Simulation summary

| Compound | Space group | Method | Cell volume per atom [Å³/atom] |
|---|---|---|---|
| Sn2Si4C5Ge | Cm | r2SCAN meta-GGA | 13.6 |
| NiAgCu4 | Cm | MACE-MPA-0 (machine-learned potential) | 12.8 |